First-principles data

Co2Al2Si (space group P-3m1), under uniaxial strain of +2% in the [0001] direction; PBEsol+DMFT; highest long-lived on-site d-electron moment in the paramagnetic (PM) phase 0.106 μ_B; instantaneous d-shell moment (maximum over sites) 1.316 μ_B; quasiparticle mass enhancement 1/Z 1.267
GeSi10C (space group P3m1), -2% biaxial strain in the (0001) plane; SOGGA (remark: without LO-TO splitting); highest-frequency Γ mode without LO–TO splitting 717 cm^-1
Ru3Al2Si (space group P4/mmm); PBEsol (remark: without LO-TO splitting); highest-frequency Γ mode without LO–TO splitting 370 cm^-1
SnSi3 (space group P2/m); PBE0; theoretical E_g^dir 1.244 eV
B2 CoGa (space group Pm-3m), +1% uniaxial strain along [001]; LDA (remark: doubtful: the average over energy may be far from the value at the Fermi level itself, and can even change the other way); density of electronic states g(E) within roughly 0.2 eV on either side of the Fermi level 0.672 states/eV per atom; avg. Fermi velocity v_F 2.781 10⁵ m/s
Sr7CaN4 (space group R3m); PBEsol; Hill shear modulus 11.54 GPa; E_VRH 30.46 GPa; elastic constant C11 78.01 GPa; elastic constant C12 23.82 GPa; elastic constant C13 4.69 GPa; elastic constant C33 45.80 GPa
TaNbN2 (space group P-62m); PBEsol (remark: without LO-TO splitting); highest-frequency Γ mode without LO–TO splitting 620 cm^-1
Ni2HfGe2 (space group I4/mmm); r²SCAN; formation enthalpy -0.5 eV atom⁻¹